SiHMe3 adsorbed on bare monoclinic ZrO2(-111), coverage 0.75 per nm², intact / r²SCAN+rVV10 (remark: at best metastable, as a reacted form is lower in r2SCAN+rVV10) / shortest bond from adsorbate H to surface Zr 2.21 Å / largest change in Si-H bond length on adsorption 0.021 Å / largest change in Si-C bond length on adsorption -0.012 Å